LiMg2RuH7 in P63/mmc
functional: r²SCAN shifted to the HSE06 gap
static index of refraction (electronic only): 1.98
ion-clamped dielectric constant: 3.93
real part of the complex refractive index at 589 nm: 2.03
double refraction at long wavelengths: 0.095
589 nm birefringence: 0.106
Abbe coefficient: 31

TaMo2O8 in Cm
functional: r²SCAN+U shifted to the HSE06 gap
static index of refraction (electronic only): 2.14
ion-clamped dielectric constant: 4.58
real part of the complex refractive index at 589 nm: 2.41
double refraction at long wavelengths: 0.051
589 nm birefringence: 0.166
direct absorption onset at α = 1 μm⁻¹: 2.11 eV